- α-AlF3(01-12) at its fivefold site, top Al atom (originally bonded to 5 F) carrying 3 SCH3 (the surface has 3 F fewer), 1.92 nm² cell: r2SCAN+rVV10 (remark: a state may be metastable) Bader charge of the Al atom 2.46 e, total Bader charge of the ligands -2.17 e, outward displacement of the Al atom 1.06 Å, length of the Al atom's shortest bond to the surface 1.82 Å, number of the Al atom's remaining bonds to the surface 2
- rock-salt PbSe [Fm-3m], interstitial Al: r2SCAN+rVV10 Bader charge of the Al atom (defect charge +3) 2.21 e